Calculations on triclinic copper nickel fluoride CuNiF7 in P-1 with r2SCANh yield a calculated least direct gap of 1.52 eV, a density of 3.84 g/cm³ and an energy above competing phases of 88 meV/atom.

Calculations on Sr3WP4 in P63 with r²SCAN yield a density of 3.83 g/cm³, an energy above competing phases of 144 meV/atom and a cohesive energy of 4.26 eV/atom.